- otherwise H-covered Si(001)-2×1, band of the Si-O stretch of OH bonded to Si (mixed with the bend of OH bonded to Si; motion of the slab's own bonds; the higher in wavenumber of 2 such; one mode per cell) at the reacting site after the step H2O(g) → OH* + H* (at the two atoms of one dimer (bare Si and bare Ge)), 2.4 nm² cell: PBEsol (remark: not checked against measurements; the product may have lower forms; rough, from few k-points) infrared intensity (per cell, summed over both in-plane directions) 26 km/mol